| Crystal | Space group | Method | Energy of formation [eV per atom] |
|---|---|---|---|
| Rh5Sr2Zn12 | R-3m | r2SCAN | -0.3 |